Simulation summary

- AlSr5I5 (space group C2/m, No. 12): r2SCAN+rVV10 mean Bader basin volume V_Bader of Sr 22.8 Å3, mean Bader basin volume V_Bader of Al 64.1 Å3, mean Bader basin volume V_Bader of I 56.0 Å3
- GaLa3OS5 (space group Pnma, No. 62): r2SCAN shifted to the HSE06 gap long-wavelength limit of the optical refractive index n_∞ 2.49, optical permittivity ε_opt 6.22, optical constant n at 589 nm 2.65, double refraction at long wavelengths 0.034, birefringence at 589 nm 0.029, direct absorption onset at α = 1 μm⁻¹ 2.64 eV
- NbAuSe2 (space group P63/mmc, No. 194): DFT-r2SCAN ε″ (interband, 0.5 eV) 0.07, ε″ (interband, 0.75 eV) 5.2, ε″ (interband, 1 eV) 9.8, ε″ (interband, 1.25 eV) 10, ε″ (interband, 1.5 eV) 13, ε″ (interband, 2 eV) 9.5
- NpPbLi2S4 (space group P2/m, No. 10): DFT-r2SCAN magnitude of the spin contribution to the neptunium magnetic moment in the presence of SOC 2.79 μ_B
- ZnFeY2C (space group P4/mmm, No. 123): DFT-r2SCAN worst-axis ρ_0λ 34.2 ×10⁻¹⁶ Ω m²
- gold(I,III) chloride (space group P-1, No. 2): r2SCAN+rVV10 E_hull 0.0 meV atom⁻¹, E_coh 2.57 eV atom⁻¹, theoretical density 6.00 g/cc, ΔE_f with SOC -0.421 eV atom⁻¹; vs expt.: AuCl2 (phase not stated): density = 5.1 g/cm³ (288 to 298 K)
- MoLa3N5 (space group I4/mcm, No. 140): DFT-r2SCAN band gap E_g neglecting spin-orbit coupling (r2SCAN) 1.00 eV
- C11H16Ag4I4N4 (space group P2/c, No. 13): DFT-HSE06 computed band gap E_g 3.56 eV
- TaAsO4 (space group P-1, No. 2): DFT-r2SCAN average electron effective mass 1.80 mₑ
- CuSO4 (space group Pnma): r2SCAN shifted to the HSE06 gap direct absorption onset at α = 1 μm⁻¹ 3.94 eV, computed absorption onset relative to the band gap 0.12 eV, direct absorption onset at α = 10 μm⁻¹ 3.99 eV, 589 nm absorption coefficient due to k-conserving transitions 0.00 per μm, theoretical maximum power conversion efficiency of a 0.5 μm thick solar cell from direct absorption 0.0 %
- SnCoBiO5 (space group C2/c, No. 15): r2SCAN+U avg. Bader charge (Bi) 2.02 e, avg. Bader charge (Co) 1.64 e, avg. Bader charge (Sn) 2.59 e, avg. Bader charge (O) -1.25 e
- NpAgKBr6 (space group P-31c, No. 163): r2SCAN+rVV10 m*_DOS (electrons) 6.0 mₑ, effective DOS N_c (T = 300 K) 3.6e+20 cm⁻³, gap to the next-higher conduction band in the same spin channel 0.00 eV, energy separation to the opposite-spin conduction band minimum 0.65 eV, hole effective mass 8.0 mₑ, hole DOS mass m_dh 6.8 mₑ
- Hf4AlS8 (space group F-43m, No. 216): DFT-r2SCAN avg. Bader charge (Al) 2.32 e, avg. Bader charge (Hf) 2.03 e, avg. Bader charge (S) -1.30 e
- Ni14MnSb (space group P4/mmm, No. 123): DFT-r2SCAN plasma frequency ω_p 4.01 eV, v_F,rms 2.45 ×10⁵ m/s, ρλ 11.0 ×10⁻¹⁶ Ω m², smallest principal plasma frequency 3.97 eV, ω_p,max 4.09 eV, ρλ product along the best axis 10.8 ×10⁻¹⁶ Ω m²
- RhRu2LaB2 (space group Cmmm, No. 65): DFT-r2SCAN worst-axis ρ_0λ 17.4 ×10⁻¹⁶ Ω m²
- Ga3Cr2V4C3 (space group C2/c, No. 15): DFT-r2SCAN DOS at E_F 0.43 per eV per atom
- Al3PdRhNiHf3 (space group P-6, No. 174): DFT-r2SCAN Fermi-level DOS including spin-orbit effects 0.31 per eV per atom
- AlCuSrS3 (space group P21/m, No. 11): r2SCAN shifted to the HSE06 gap long-wavelength limit of the optical refractive index n_∞ 2.42, optical permittivity ε_opt 5.87, optical constant n at 589 nm 2.56, double refraction at long wavelengths 0.075, birefringence at 589 nm 0.117, direct absorption onset at α = 1 μm⁻¹ 2.37 eV
- Tl6Ge2O7 (space group P-3, No. 147): DFT-r2SCAN average volume per atom 23.3 Å³ per atom
- Er2Na3SbTe6 (space group C2/m, No. 12): r2SCAN+rVV10 avg. Bader charge (Na) 0.85 e, avg. Bader charge (Er) 1.80 e, avg. Bader charge (Sb) 0.77 e, avg. Bader charge (Te) -1.15 e
- In2Pt4YCa (space group P-6m2, No. 187): DFT-r2SCAN closest Pt–In contact distance 2.73 angstrom, closest Y–Pt contact distance 2.99 angstrom, closest Ca–Pt contact distance 3.02 angstrom
- Al3Zn4AgBa2 (space group P-4m2, No. 115): DFT-r2SCAN real part of the dielectric function at 633 nm -4.8, absorptive part ε_2 of the complex permittivity for 633 nm light 18
- Ba2B6O13H4 (space group P21, No. 4): DFT-r2SCAN formation enthalpy -2.44 eV atom⁻¹
- ordered RhGe0.25Si0.75 (space group Pm, No. 6): DFT-r2SCAN avg. Bader charge (Rh) -0.69 e, avg. Bader charge (Ge) 0.39 e, avg. Bader charge (Si) 0.79 e